Calculated properties

Task: estimate the LAK on r2SCAN geometries result for an O atom (bonded to 3 In and 1 Zn; 2.71 Å from the defect) at an O vacancy (charge 0; the missing O was bonded to 2 In and 2 Zn; nearest metals In at 1.8 Å, In at 2.2 Å, Zn at 2.5 Å and Zn at 2.6 Å) in underdense amorphous InGaZnO4 of density 5.24 g/cm³ (remark: such values missed their lab check; a learned potential made the glass).
Answer: ¹⁷O quadrupole coupling constant (C_Q) -1.64 MHz

Task: estimate the HSE06 on r2SCAN geometries result for an O atom (bonded to 4 In; to 5 In without the defect; 2.78 Å from the defect) at an O vacancy (charge +2; the missing O was bonded to 3 In; nearest metals In at 2.3 Å, In at 2.4 Å, In at 2.5 Å, In at 2.8 Å and Ga at 3.7 Å) in amorphous In-Ga oxide (In:Ga = 3:1) (remark: such values missed their lab check; a learned potential made the glass; the sign means little, as η is near 1).
Answer: ¹⁷O quadrupole coupling constant (C_Q) -3.17 MHz

Task: estimate the r²SCAN result for an O atom (bonded to 1 In and 3 Zn; 3.00 Å from the defect) at an O vacancy holding two H (charge +2; as one H on metal and a hydroxyl; the missing O was bonded to 1 In, 1 Ga and 2 Zn; nearest metals Ga at 1.8 Å, Zn at 2.1 Å, In at 2.5 Å, Zn at 2.9 Å and Zn at 3.5 Å) in amorphous In-Ga-Zn-O (In:Ga:Zn = 4:2:3) (remark: such values missed their lab check; a learned potential made the glass).
Answer: ¹⁷O quadrupole coupling constant (C_Q) 1.91 MHz and EFG asymmetry parameter η 0.10

Task: estimate the LAK on r2SCAN geometries result for an O atom (bonded to 2 In and 2 Zn; 3.27 Å from the defect) at an O vacancy (charge +2; the missing O was bonded to 2 In, 1 Ga and 1 Zn; nearest metals Zn at 2.1 Å, In at 2.5 Å, In at 2.5 Å, Ga at 2.7 Å and In at 3.5 Å) in amorphous In-Ga-Zn-O (In:Ga:Zn = 3:1:1) (remark: such values missed their lab check; a learned potential made the glass; includes a lasting rearrangement of the glass).
Answer: ¹⁷O quadrupole coupling constant (C_Q) 1.20 MHz

Task: estimate the HSE06 on r2SCAN geometries result for an O atom (bonded to 4 Zn at 1.91 to 2.03 Å) in amorphous Ga-Zn mixed oxide with a molar Ga-to-Zn ratio of 1:5 (pristine, quenched model 2) (remark: such values missed their lab check; a learned potential made the glass).
Answer: ¹⁷O quadrupole coupling constant (C_Q) 2.13 MHz

Q: What does HSE06 on r2SCAN geometries give for an O atom (bonded to 1 In, 1 Ga and 1 Zn; to 1 In, 1 Ga and 2 Zn without the defect; 3.54 Å from the defect) at an O vacancy (charge 0; the missing O was bonded to 4 Zn; nearest metals Zn at 1.6 Å, Zn at 1.7 Å, Zn at 1.8 Å, Zn at 1.9 Å and Zn at 2.7 Å) in amorphous In-Ga-Zn-O (In:Ga:Zn = 1:3:6) (remark: such values missed their lab check; a learned potential made the glass)?
A: The ¹⁷O quadrupole coupling constant (C_Q) is 3.64 MHz.

Task: estimate the LAK on r2SCAN geometries result for an O atom (bonded to 2 In, 1 Ga and 1 Zn at 1.95 to 2.43 Å) in amorphous In-Ga-Zn oxide (In:Ga:Zn = 3:1:2) (defect-free, quenched sample 2) (remark: such values missed their lab check; a learned potential made the glass).
Answer: ¹⁷O quadrupole coupling constant (C_Q) 2.36 MHz

Task: estimate the r²SCAN result for an O atom (bonded to 3 In and 1 Ga at 1.88 to 2.22 Å) in amorphous In-Ga-Zn-O (In:Ga:Zn = 1:2:1) (pristine, quenched model 4) (remark: such values missed their lab check; a learned potential made the glass; the sign means little, as η is near 1).
Answer: ¹⁷O quadrupole coupling constant (C_Q) -2.14 MHz and EFG asymmetry parameter η 0.97